Computed values

## a-Al₂O₃/a-InGaZn₄O₇ interface with a nearby oxygen vacancy, a-InGaZn₄O₇ side of interface 1, d = 6.4 Å
hybrid DFT (HSE06) results
remark: one site in one model; a metastable level; the glass itself may hold the carrier; a lower structure may be missing; this method missed its lab check
(+2/+1) charge transition level above the a-InGaZn₄O₇ VBM: 2.41 eV

## oxygen-vacancy–hydrogen complex near the interface of an amorphous HfO₂ film on amorphous InGaZn₄O₇, a-InGaZn₄O₇ side of interface 2, d = 0.9 Å
HISS results
remark: one site in one model; the glass itself may hold the carrier; the passivant doesn't stay bonded at the defect; a nearby site is lower; a lower state of another sort isn't counted; includes a wider rearrangement of the stack; its depth differs with its charge; the same calculation in HSE06 missed its lab check
(+3/+2) charge transition level above the a-InGaZn₄O₇ VBM: 0.76 eV